Simulation summary

Crystal; Case; Method; Remark; Surface stress along the cell's 5.04 Å edge (positive if tensile) [N/m]; Surface stress perpendicular to the cell's 5.04 Å edge (positive if tensile) [N/m]; Magnitude of the shear surface stress along the cell's 5.04 Å edge [N/m]
isolated slab with 6 metal-atom layers built from bulk antipolar Pbca HfO2 in the (100) orientation; reference cell for hkl: 10.0 × 5.2 × 5.0 Å, adsorbate loading per face: 1 NH3 per 26 Å²; r²SCAN+rVV10; not checked against measurements; -2.35; 0.35; 0.00